Calculated properties

HfN in Fm-3m, randomly placed Mo atoms on Hf sites, 12.0 per 100 lattice sites, or 24% of the Hf sites
functional: r2SCAN on PBEsol geometries
electronic density of states at the Fermi energy, N(E$_{F}$): 0.21 states/(eV atom)

alpha-alumina, Ca$_{\mathrm{Al}}$-Ge$_{\mathrm{Al}}$ complex, charge -1, spin 1/2, about C3 symmetry, nucleus: Al with 6 O at 1.84 to 1.99 Å, 3.51 Å from the atom with the most spin, mean of 3 alike
functional: HSE06
remark: this charge is never the stable one; the isotropic part lacks core polarization
smallest-magnitude principal value of the ²⁷Al hyperfine tensor: 6.66 MHz
intermediate-magnitude principal component of A(²⁷Al): 7.07 MHz
largest-magnitude principal value of the ²⁷Al hyperfine tensor: 8.88 MHz

aluminum on the indium site with added fluorine near the interface of a-HfO$_{2}$ on a-In$_{2}$O$_{3}$, 3.0 Å into the amorphous In2O3 from interface 1
functional: HSE06
remark: one site in one model; not checked against measurements
binding energy E$_{b}$ referenced to an isolated F atom, positive for a bound state, with the defect charge unchanged at +1: 3.83 eV
binding energy E$_{b}$ referenced to an isolated F atom, positive for a bound state, with the defect charge unchanged at 0: 2.96 eV
detachment energy of fluorine as a free atom when the Fermi level lies at the valence band edge of amorphous In$_{2}$O$_{3}$: 1.63 eV
E$_{b}$(F) at E$_{F}$ = midgap of a-In$_{2}$O$_{3}$ (vs. free F atom, E$_{b}$ > 0 means bound): 2.65 eV

missing silicon atom near the interface of pseudomorphic Si$_{0.5}$Ge$_{0.5}$ on Si(001), 4.8 Å into the Si from interface 1, at a site bonded to 4 Si
functional: HSE06
remark: one site in one model; this method missed its lab check
defect level above the Si$_{0.5}$Ge$_{0.5}$ VBM for a change of charge from -1 to -2 with atoms frozen in the initial-state geometry: 0.66 eV
ionic relaxation energy in charge state -2 after a vertical transition from charge state -1: 0.33 eV
defect level above the Si$_{0.5}$Ge$_{0.5}$ VBM for a change of charge from -2 to -1 with atoms frozen in the initial-state geometry: 0.18 eV
ionic relaxation energy in charge state -1 after a vertical transition from charge state -2: 0.14 eV
configuration coordinate displacement ΔQ for the -1/-2 transition: 3.5 amu^½ Å

4H-silicon carbide, C$_{\mathrm{Si}}$-C$_{\mathrm{i}}$ complex, 4H polytype, charge -1, spin 1/2, on the quasi-cubic site of Si, about Cs symmetry, nucleus: C with 4 Si at 1.86 to 1.89 Å, 4.29 Å from the atom with the most spin, mean of 2 alike
functional: HSE06
¹³C hyperfine tensor eigenvalue with the smallest absolute value: 9.44 MHz
A(¹³C) principal value (second largest in magnitude): 9.54 MHz
largest-magnitude principal value of the ¹³C hyperfine tensor: 12.6 MHz
core-polarization correction to the ¹³C Fermi-contact hyperfine coupling: -0.74 MHz

rhodium silicide (RhSi) in No. 62, vacancy-mediated niobium diffusion, on Rh's site, paired with a vacancy of Rh, axes b < a < c
functional: PBEsol on r2SCAN geometries
remark: not checked against measurements; an upper bound; activation energies built on it missed their lab check
activation energy for migration in the [010] direction: 2.79 eV
upper bound on the barrier to 3D long-range migration, E$_{m}$: 3.11 eV
highest saddle-point energy for solute jumps, relative to the most stable solute–vacancy pair: 1.80 eV

reaction Rh(EtCp)(chd)* + O* → Rh(cyclo[C(CHCH3)CHCHCHCH])(chd)* + OH* on Rh(111) precovered with 7.6 O per nm², 1.57 nm² cell, chd: 1,3-cyclohexadiene
functional: harmonic transition-state theory on r2SCAN+rVV10//rev-vdW-DF2
remark: the same calculation in rev-vdW-DF2 missed its lab check on clean surfaces' barriers; the energy of spin polarization is rev-vdW-DF2's; the layer rearranges into a lower form than its reference; includes a transfer of charge that depends on the cell, and is probably overstated; the layer has a lower arrangement that the search missed; the search may have missed a lower arrangement of the layer; the slab's lower magnetic state isn't used; may be too fast, as any rise to the separated fragments isn't counted
log₁₀(k$_{1}$/s⁻¹), forward step, per site with θ = 1 for each adsorbed reactant, T = 200 °C: 4.1
log₁₀(k$_{1}$/s⁻¹), forward step, per site with θ = 1 for each adsorbed reactant, T = 300 °C: 5.7
log₁₀(k$_{1}$/s⁻¹), forward step, per site with θ = 1 for each adsorbed reactant, T = 400 °C: 6.8

the first intermediate in the aqueous cleavage of the Si-N bond of Si(NHSiH3)2(NH2)-NH2 (a cluster model of silicon nitride) by H2PO4⁻, 3 further explicit waters, etchant at 1 mol/L, associative path; at this point: adduct
functional: B3LYP-D4/C-PCM
silicon–nitrogen separation along the bond to the leaving group: 1.754 Å
silicon–oxygen distance in the new bond: 1.783 Å
bond angle between the newly attached and departing groups: 94 deg